First-principles data

a 2-atom Mn cluster on monolayer MoSe2, unreacted with the surface by rev-vdW-DF2 (remark: the same calculation in r2SCAN+rVV10 missed its lab check; rests on an intact structure that is metastable against reacting with the surface) -> E(heaped or upright) − E(flat-lying) 0.16 eV